Crystal & Space group & System & Method & Result \\
\hline
rhombohedral MnFeCo3Ni3 intermetallic & R-3m & - & DFT (PBE) & near-Fermi-level density of states (DOS, window half-width ≈ 0.2 eV) 1.133 states/eV per atom; degree of spin polarisation around EF -17.37 %; largest atomic spin magnetic moment 2.748 μ_B \\
rhombohedral ordered PbSe0.5Te0.5 & R-3m & - & DFT (PBEsol) & elastic stiffness c33 69.58 GPa; elastic stiffness c44 46.36 GPa; ν_VRH 0.257; longitudinal acoustic velocity (polycrystalline average) 3.223 km/s; polycrystalline transverse sound velocity 1.843 km/s; θD from the mean sound velocity 194.5 K \\
monoclinic W3MoS2Se6 & Pm & +1.5% uniaxial strain along [010] & PBE+D3(BJ) & V/N 19.4 Å³/atom \\
rhombohedral ordered VS1.75Se0.25 & R3m & - & DFT (PBE) & near-Fermi-level density of states (DOS, window half-width ≈ 0.4 eV) 0.636 states/eV per atom; largest atomic spin magnetic moment 0.837 μ_B \\